crystal	case	method	remark	result
α-cristobalite SiO2(101) with 4.9 single silanols per nm²	reaction O-Hf(MeCp)2(OMe)* + H2S → O-Hf(MeCp)2(SH)* + MeOH (co-reactant's ligand exchange; following O-H* + Hf(MeCp)2Me(OMe) → O-Hf(MeCp)2(OMe)* + CH4; the grafted Hf is bonded to one O of the surface), 1.63 nm² cell	r2SCAN+rVV10	-	zero-point energy correction to the activation energy from the adsorbed state -0.06 eV; zero-point energy correction to the transition-state energy relative to the separated reactants 0.01 eV; ZPE shift of the initial-state adsorption energy (before reaction) 0.06 eV; ZPE correction to the reaction energy, separated reactants → separated products 0.10 eV
a Si dangling bond (backed by two Ge and one O) near the interface of HfO2/SiO2 on Si0.75Ge0.25(001) strained to Si	0.4 Å into the Si0.75Ge0.25 from interface 4, the lower (001) face of Si0.75Ge0.25 against SiO2, total charge +1, reaction: Si-H → bare Si + H in a nearby bond	HSE06	one path at one site in one model; this method missed its lab check	energy of the transition state relative to the neutral passivated site alone and a hole at the valence edge of Si0.75Ge0.25 2.90 eV; energy of the final state relative to the neutral passivated site alone and a hole at the valence edge of Si0.75Ge0.25 1.90 eV